Simulation summary

When LaCoAl3 (I4mm) is calculated with r²SCAN, the V/N is 19 Å³/atom.

We ran r²SCAN on orthorhombic Eu$_{2}$ReC$_{3}$H (Immm) and found that its V/N is 14 Å³/atom.

We ran r2SCAN+rVV10 on vacancy-ordered double perovskite cesium hexaiodotitanate and found that its V/N is 42 Å³/atom.

When Rb3MnO3 (C2/m) is calculated with r²SCAN, the V/N is 20 Å³/atom.